OsSbS (P21/c) was studied in DFT-r2SCAN, where its formation enthalpy equals -0.34 eV atom⁻¹.
SiS2 (P21/c) was studied in r2SCAN+rVV10, where its ρ$_{calc}$ equals 2.23 g cm⁻³, its decomposition energy (negative if stable) equals -460 meV atom⁻¹ and its cohesive energy equals 4.41 eV atom⁻¹. Experiment gives SiS2 (Ibam) a cohesive energy of 4.21 eV per atom (heats of formation). Experiment gives SiS2 (orthorhombic, Ibam) a density of 2.02 g/cm³.
Within r2SCAN+rVV10, rhombohedral ZnAu$_{3}$Na$_{2}$ (#166) is found to have a shear modulus of 30 GPa and a Young's modulus of 81 GPa.
Within HSE06+D3, P4O6 (P21/m) is found to have a theoretical E$_{gap}$ of 4.84 eV.
Within the study of adsorption in HSE06 (starting from r2SCAN's structures), the (10$\bar{1}$0) facet of hexagonal Ir$_{3}$HfB$_{4}$ (#176) is found to have an energy of hydrogen adsorption with the Heyd–Scuseria–Ernzerhof (HSE06) functional of -0.86 eV, an energy of sulfur adsorption with the Heyd–Scuseria–Ernzerhof (HSE06) functional of -3.062 eV and a HSE06 adsorption energy difference ΔE_H* − ΔE_S* of 2.20 eV.
tetragonal ordered Mg$_{0.25}$Hg$_{0.25}$Zn$_{0.5}$S (#121) was studied in r2SCAN+rVV10, where its atomic volume equals 21.5 Å³ per atom.
Within DFT-r2SCAN, orthorhombic HfAl$_{2}$O$_{5}$ (#63) is found to have a theoretical minimum vertical gap between the valence and conduction bands of 5.82 eV.
orthorhombic NiTeO$_{3}$ (#62) was studied in DFT-HSE06, where its formation enthalpy equals -1.14 eV atom⁻¹.